Calculated properties

crystal	system	method	remark	IIR per cell (E ⊥ surface) [km/mol]
amorphous SiO2 with 4.1 OH per nm²	band of the antisymmetric deformation of CH3 bonded to C (2 modes per cell) at the reacting site after the step O-H* + SiMe3(OEt) → O-SiMe2(OEt)* + CH4, 1.5 nm² cell	DFT (PBEsol)	not checked against measurements; one small patch, and a learned potential made the glass; the product may have lower forms	2.2